{"formula": "Ru(0001), with a full layer of H in fcc hollows", "case": "tricarbonyl(2,3-dimethylbutadiene)ruthenium adsorbed, 1.01 nm² cell, gas at 10 Pa", "xc": "transition-state theory on rev-vdW-DF2//r²SCAN+rVV10", "remark": "not checked against measurements; another reaction may be faster", "log10 of the fractional coverage of physisorbed or chemisorbed intact molecules in equilibrium with the gas at 250 °C, not counting reactions": -8.9}